| Compound | Symmetry | Functional | Lattice parameter along the a axis [Å] | b-axis length [Å] | c-axis lattice parameter [Å] |
|---|---|---|---|---|---|
| TbVGe | No. 62 | PBE | 7.192 | 3.890 | 8.582 |